Calculated properties

Calculations on indium selenide bromide (InSeBr) in R3m, no. 160 with HSE06 yield a calculated band gap E_g of 2.3 eV.
With r2SCAN, we obtain for MgHfIr2 in P4/mmm a calculated band gap E_g of 0.0 eV.
Calculations on Mg3WN4 in Fmm2 with HSE06 yield a calculated band gap E_g of 2.3 eV.
Calculations on Bi1 Br6 Cs2 In1 in R-3, no. 148 with HSE06 yield a calculated band gap E_g of 1.2 eV.
Calculations on Bi1 Ga1 O3 in R3c, no. 161 with an optimally tuned hybrid with spin-orbit coupling yield a calculated band gap E_g of 4.3 eV.
Calculations on δ-YH2 in Fm-3m with r2SCAN yield a calculated band gap E_g of 0.0 eV.
Calculations on B2 Ca1 Mg7 in P3m1, no. 156 with r2SCAN yield a calculated band gap E_g of 0.0 eV.
Calculations on Pt1 Rb2 Sb2 in Cmcm, no. 63 with HSE06 yield a calculated band gap E_g of 1.2 eV.